Calculated properties

Within r2SCAN+rVV10, Y/Al co-doped SrTiO3 perovskite (3 Y replacing Sr and 3 Al replacing Ti per 8 f.u.) (one quasi-random cell, stress-free, space group P1) (remark: not checked against measurements) is found to have a mean Al–X distance (X = bonded atom) of 1.915 Å, a smallest nearest-neighbor distance around Al of 1.897 Å, an effective number of nearest neighbors around Al of 6, a maximum deviation of aluminum from its ideal crystallographic position of 0.03 Å and a maximum deviation of oxygen from its ideal crystallographic position of 0.57 Å. the alpha-PbO2-type polymorph of TiO2 with 4 aluminum and 4 tantalum co-substituted for titanium in every 8 formula units (lowest arrangement found, stress-free, space group P2/c) was studied in r2SCAN+rVV10 (remark: not checked against measurements; the α-PbO2-type cell's phonons weren't tested), where its mean Al–X distance (X = bonded atom) equals 1.908 Å, its effective number of nearest neighbors around Al equals 6, its mean Ta–X distance (X = bonded atom) equals 1.973 Å and its effective number of nearest neighbors around Ta equals 5.6. Within r2SCAN+rVV10, La/Al co-doped CaTiO3 perovskite (1 La replacing Ca and 1 Al replacing Ti per 8 f.u.) (one quasi-random cell, stress-free, space group P1) (remark: not checked against measurements) is found to have a mean Al–X distance (X = bonded atom) of 1.918 Å, a smallest nearest-neighbor distance around Al of 1.902 Å, an effective number of nearest neighbors around Al of 6, a maximum deviation of aluminum from its ideal crystallographic position of 0.01 Å and a maximum deviation of oxygen from its ideal crystallographic position of 0.48 Å. the 180° polarization domain wall on (11-20) in wurtzite-structure Al0.708Sc0.292N (the armchair inversion boundary, one random arrangement of 240 sites) was studied in r2SCAN+rVV10, where its average bond length of Al in the domain interior equals 1.909 Å, its average bond length of Sc in the domain interior equals 2.068 Å, its avg. Al bond length, DW region equals 1.904 Å and its avg. Sc bond length, DW region equals 2.063 Å. the 180° domain wall on (11-20) in wurtzite Al0.833Ga0.167N (the armchair inversion boundary, one random arrangement of 240 sites) was studied in r2SCAN+rVV10, where its average bond length of Al in the domain interior equals 1.890 Å, its average bond length of Ga in the domain interior equals 1.940 Å, its avg. Al bond length, DW region equals 1.883 Å and its avg. Ga bond length, DW region equals 1.934 Å. rutile TiO2 with 2 Al for Ti and 1 O vacancy in 16 formula units (lowest arrangement found, (001) film at 0% biaxial strain, space group Fmm2) was studied in r2SCAN+rVV10 (remark: not checked against measurements), where its mean Al–X distance (X = bonded atom) equals 1.901 Å, its smallest nearest-neighbor distance around Al equals 1.865 Å, its effective number of nearest neighbors around Al equals 5.9, its maximum deviation of aluminum from its ideal crystallographic position equals 0.07 Å, its mean Ti–X distance (X = bonded atom) equals 1.936 Å and its smallest nearest-neighbor distance around Ti equals 1.752 Å. the 180° domain wall on (10-10) in wurtzite Al0.704Sc0.296N (the zigzag inversion boundary IDB*, one random arrangement of 216 sites) was studied in r2SCAN+rVV10, where its average bond length of Al in the domain interior equals 1.908 Å, its average bond length of Sc in the domain interior equals 2.074 Å, its avg. Al bond length, DW region equals 1.901 Å and its avg. Sc bond length, DW region equals 2.098 Å. Within r2SCAN+rVV10, the 180° polarization domain wall on (21-30) in wurtzite-structure Al0.917Y0.083N (an IDB* with a kink every 2½ cells, whose step moves those kinks, one random arrangement of 216 sites) is found to have an average bond length of Al in the domain interior of 1.901 Å, an average bond length of Y in the domain interior of 2.185 Å, an avg. Al bond length, DW region of 1.897 Å and an avg. Y bond length, DW region of 2.212 Å. perovskite SrTiO3 with 1 La for Sr and 1 Al for Ti in 4 formula units (lowest arrangement found, (001) film at -1% biaxial strain, space group P2) was studied in r2SCAN+rVV10 (remark: not checked against measurements; for one orientation of the dopants), where its mean Al–X distance (X = bonded atom) equals 1.910 Å, its smallest nearest-neighbor distance around Al equals 1.893 Å, its effective number of nearest neighbors around Al equals 6, its maximum deviation of aluminum from its ideal crystallographic position equals 0.00 Å and its maximum deviation of oxygen from its ideal crystallographic position equals 0.34 Å. Within r2SCAN+rVV10, a (001)-oriented SrTiO3/LaAlO3 perovskite superlattice (3 and 1 cation planes in turn, stress-free, space group P4bm) (remark: not checked against measurements) is found to have a mean Al–X distance (X = bonded atom) of 1.919 Å, a smallest nearest-neighbor distance around Al of 1.883 Å, an effective number of nearest neighbors around Al of 6, a maximum deviation of aluminum from its ideal crystallographic position of 0.00 Å and a maximum deviation of oxygen from its ideal crystallographic position of 0.35 Å. rutile-type TiO2 with 1 substitutional Al on the Ti sublattice and 1 interstitial H per 8-formula-unit cell (lowest arrangement found, (101) film clamped to the lattice of MoO2, space group P1) was studied in r2SCAN+rVV10 (remark: not checked against measurements; for one orientation of the dopants), where its mean Al–X distance (X = bonded atom) equals 1.931 Å, its smallest nearest-neighbor distance around Al equals 1.884 Å, its effective number of nearest neighbors around Al equals 5.8, its maximum deviation of aluminum from its ideal crystallographic position equals 0.04 Å, its mean Ti–X distance (X = bonded atom) equals 1.942 Å and its smallest nearest-neighbor distance around Ti equals 1.782 Å. rutile TiO2 with 2 Al for Ti and 1 O vacancy in 16 formula units (lowest arrangement found, (101) film strained 50% of the way to the lattice of MoO2, space group P1) was studied in r2SCAN+rVV10 (remark: not checked against measurements; the rutile cell can't hold a distortion that may lower it; for one orientation of the dopants), where its mean Al–X distance (X = bonded atom) equals 1.915 Å, its smallest nearest-neighbor distance around Al equals 1.857 Å, its effective number of nearest neighbors around Al equals 5.9, its maximum deviation of aluminum from its ideal crystallographic position equals 0.08 Å, its mean Ti–X distance (X = bonded atom) equals 1.941 Å and its smallest nearest-neighbor distance around Ti equals 1.739 Å. Within r2SCAN+rVV10, perovskite SrHfO3 with 1 Al for Hf and 1 Ta for Hf in 8 formula units (lowest arrangement found, stress-free, space group P-1) (remark: not checked against measurements) is found to have a mean Al–X distance (X = bonded atom) of 1.961 Å, a smallest nearest-neighbor distance around Al of 1.932 Å, an effective number of nearest neighbors around Al of 5.9, a maximum deviation of aluminum from its ideal crystallographic position of 0.00 Å and a maximum deviation of oxygen from its ideal crystallographic position of 0.50 Å. Within r2SCAN+rVV10, rutile TiO2 with 2 Al for Ti and 1 O vacancy in 16 formula units (lowest arrangement found, (100) film clamped to the lattice of RuO2, space group P1) (remark: not checked against measurements; the rutile cell can't hold a distortion that may lower it) is found to have a mean Al–X distance (X = bonded atom) of 1.918 Å, a smallest nearest-neighbor distance around Al of 1.879 Å, an effective number of nearest neighbors around Al of 5.9, a maximum deviation of aluminum from its ideal crystallographic position of 0.07 Å, a mean Ti–X distance (X = bonded atom) of 1.937 Å and a smallest nearest-neighbor distance around Ti of 1.754 Å. the 180° polarization domain wall on (10-10) in wurtzite-structure Al0.833Mg0.083Si0.083N (the zigzag inversion boundary IDB*, one random arrangement of 216 sites) was studied in r2SCAN+rVV10, where its average bond length of Al in the domain interior equals 1.892 Å, its average bond length of Mg in the domain interior equals 2.026 Å, its average bond length of Si in the domain interior equals 1.782 Å, its avg. Al bond length, DW region equals 1.885 Å, its avg. Mg bond length, DW region equals 2.020 Å and its avg. Si bond length, DW region equals 1.780 Å. Within r2SCAN+rVV10, the 180° domain wall on (21-30) in wurtzite AlN (an IDB* with a kink every 2½ cells, whose step moves those kinks, at +2% biaxial strain across the polar axis) is found to have an average bond length of Al in the domain interior of 1.908 Å, an avg. Al bond length, DW region of 1.904 Å and a mean bond length lav of Al at the top of the barrier to domain-wall motion of 1.911 Å. Within r2SCAN+rVV10, rutile TiO2 with 4 Al for Ti and 2 O vacancies in 12 formula units (one quasi-random cell, stress-free, space group Pm) (remark: not checked against measurements) is found to have a mean Al–X distance (X = bonded atom) of 1.851 Å, a smallest nearest-neighbor distance around Al of 1.794 Å, an effective number of nearest neighbors around Al of 4.9, a maximum deviation of aluminum from its ideal crystallographic position of 0.35 Å, a mean Ti–X distance (X = bonded atom) of 1.930 Å and a smallest nearest-neighbor distance around Ti of 1.761 Å. Within r2SCAN+rVV10, a rutile TiO2 supercell (8 formula units) containing 1 oxygen vacancy and 2 Al substituting for Ti (lowest arrangement found, (101) film strained 50% of the way to the lattice of RuO2, space group P1) (remark: not checked against measurements) is found to have a mean Al–X distance (X = bonded atom) of 1.872 Å, a smallest nearest-neighbor distance around Al of 1.781 Å, an effective number of nearest neighbors around Al of 5.4, a maximum deviation of aluminum from its ideal crystallographic position of 0.29 Å, a mean Ti–X distance (X = bonded atom) of 1.926 Å and a smallest nearest-neighbor distance around Ti of 1.751 Å. rutile TiO2 with 2 Al for Ti and 1 O vacancy in 8 formula units (lowest arrangement found, (110) film clamped to the lattice of MoO2, space group P1) was studied in r2SCAN+rVV10 (remark: not checked against measurements), where its mean Al–X distance (X = bonded atom) equals 1.813 Å, its smallest nearest-neighbor distance around Al equals 1.745 Å, its effective number of nearest neighbors around Al equals 4.6, its maximum deviation of aluminum from its ideal crystallographic position equals 0.47 Å, its mean Ti–X distance (X = bonded atom) equals 1.907 Å and its smallest nearest-neighbor distance around Ti equals 1.730 Å. Within r2SCAN+rVV10, the 180° polarization domain wall on (11-20) in wurtzite-structure Al0.958La0.042N (the armchair inversion boundary, one random arrangement of 240 sites) is found to have an average bond length of Al in the domain interior of 1.898 Å, an average bond length of La in the domain interior of 2.297 Å, an avg. Al bond length, DW region of 1.891 Å and an avg. La bond length, DW region of 2.356 Å. the 180° domain wall on (10-10) in wurtzite Al0.917In0.083N (the zigzag inversion boundary IDB*, one random arrangement of 216 sites) was studied in r2SCAN+rVV10, where its average bond length of Al in the domain interior equals 1.896 Å, its average bond length of In in the domain interior equals 2.106 Å, its avg. Al bond length, DW region equals 1.890 Å and its avg. In bond length, DW region equals 2.108 Å. the 180° polarization domain wall on (10-10) in wurtzite-structure Al0.630Sc0.370N (the zigzag inversion boundary IDB*, one random arrangement of 216 sites) was studied in r2SCAN+rVV10, where its average bond length of Al in the domain interior equals 1.911 Å, its average bond length of Sc in the domain interior equals 2.087 Å, its avg. Al bond length, DW region equals 1.908 Å and its avg. Sc bond length, DW region equals 2.092 Å. Within r2SCAN+rVV10, the 180° domain wall on (10-10) in wurtzite Al0.917Gd0.083N (the zigzag inversion boundary IDB*, one random arrangement of 216 sites) is found to have an average bond length of Al in the domain interior of 1.903 Å, an average bond length of Gd in the domain interior of 2.212 Å, an avg. Al bond length, DW region of 1.897 Å and an avg. Gd bond length, DW region of 2.275 Å. Within r2SCAN+rVV10, the 180° polarization domain wall on (10-10) in wurtzite-structure Al0.926Mg0.037Hf0.037N (the zigzag inversion boundary IDB*, one random arrangement of 216 sites) is found to have an average bond length of Al in the domain interior of 1.894 Å, an average bond length of Mg in the domain interior of 2.035 Å, an average bond length of Hf in the domain interior of 2.028 Å, an avg. Al bond length, DW region of 1.888 Å, an avg. Mg bond length, DW region of 2.042 Å and an avg. Hf bond length, DW region of 2.028 Å. Within r2SCAN+rVV10, the alpha-PbO2-type polymorph of TiO2 with 4 aluminum and 4 antimony co-substituted for titanium in every 8 formula units (lowest arrangement found, stress-free, space group P2/c) (remark: not checked against measurements; the α-PbO2-type cell's phonons weren't tested) is found to have a mean Al–X distance (X = bonded atom) of 1.904 Å, an effective number of nearest neighbors around Al of 6, a mean Sb–X distance (X = bonded atom) of 1.986 Å and an effective number of nearest neighbors around Sb of 5.9. the 180° polarization domain wall on (10-10) in wurtzite-structure Al0.833Zn0.083Ti0.083N (the zigzag inversion boundary IDB*, one random arrangement of 216 sites) was studied in r2SCAN+rVV10, where its average bond length of Al in the domain interior equals 1.893 Å, its average bond length of Zn in the domain interior equals 2.027 Å, its average bond length of Ti in the domain interior equals 1.923 Å, its avg. Al bond length, DW region equals 1.888 Å, its avg. Zn bond length, DW region equals 2.038 Å and its avg. Ti bond length, DW region equals 1.924 Å. perovskite CaTiO3 with 1 Y for Ca and 1 Al for Ti in 8 formula units (one quasi-random cell, stress-free, space group P1) was studied in r2SCAN+rVV10 (remark: not checked against measurements), where its mean Al–X distance (X = bonded atom) equals 1.923 Å, its smallest nearest-neighbor distance around Al equals 1.911 Å, its effective number of nearest neighbors around Al equals 6, its maximum deviation of aluminum from its ideal crystallographic position equals 0.03 Å and its maximum deviation of oxygen from its ideal crystallographic position equals 0.54 Å. Within r2SCAN+rVV10, the 180° polarization domain wall on (11-20) in wurtzite-structure Al0.583In0.417N (the armchair inversion boundary, one random arrangement of 240 sites) is found to have an average bond length of Al in the domain interior of 1.916 Å, an average bond length of In in the domain interior of 2.133 Å, an avg. Al bond length, DW region of 1.905 Å and an avg. In bond length, DW region of 2.130 Å. the 180° polarization domain wall on (11-20) in wurtzite-structure Al0.833Mg0.083Ti0.083N (the armchair inversion boundary, one random arrangement of 240 sites) was studied in r2SCAN+rVV10, where its average bond length of Al in the domain interior equals 1.896 Å, its average bond length of Mg in the domain interior equals 2.039 Å, its average bond length of Ti in the domain interior equals 1.921 Å, its avg. Al bond length, DW region equals 1.890 Å, its avg. Mg bond length, DW region equals 2.033 Å and its avg. Ti bond length, DW region equals 1.917 Å. the anatase polymorph of TiO2 with 1 O-site vacancy and substitution of 2 Ti by Al per 8 formula units (lowest arrangement found, (001) film at 0% biaxial strain, space group P-1) was studied in r2SCAN+rVV10 (remark: not checked against measurements; the anatase cell is partly reconstructed), where its mean Al–X distance (X = bonded atom) equals 1.819 Å, its smallest nearest-neighbor distance around Al equals 1.778 Å, its effective number of nearest neighbors around Al equals 4.8, its maximum deviation of aluminum from its ideal crystallographic position equals 0.30 Å, its mean Ti–X distance (X = bonded atom) equals 1.931 Å and its smallest nearest-neighbor distance around Ti equals 1.778 Å. the 180° polarization domain wall on (11-20) in wurtzite-structure Al0.917Mg0.042Hf0.042N (the armchair inversion boundary, one random arrangement of 240 sites) was studied in r2SCAN+rVV10, where its average bond length of Al in the domain interior equals 1.894 Å, its average bond length of Mg in the domain interior equals 2.035 Å, its average bond length of Hf in the domain interior equals 2.031 Å, its avg. Al bond length, DW region equals 1.888 Å, its avg. Mg bond length, DW region equals 2.029 Å and its avg. Hf bond length, DW region equals 2.032 Å. TiO2:Al,F (rutile, 1 Al_Ti + 1 F_O in 8 f.u.) (lowest arrangement found, (101) film clamped to the lattice of RuO2, space group P1) was studied in r2SCAN+rVV10 (remark: not checked against measurements; for one orientation of the dopants), where its mean Al–X distance (X = bonded atom) equals 1.896 Å, its smallest nearest-neighbor distance around Al equals 1.882 Å, its effective number of nearest neighbors around Al equals 6, its maximum deviation of aluminum from its ideal crystallographic position equals 0.03 Å, its mean Ti–X distance (X = bonded atom) equals 1.936 Å and its smallest nearest-neighbor distance around Ti equals 1.796 Å.